Simulation summary

* C2Hf3Tl2 (space group R-3m): DFT (r2SCAN) density 13.05 g/cm³, energy above competing phases 105 meV/atom, cohesive energy 6.14 eV/atom, states at Fermi level 0.48 per eV per atom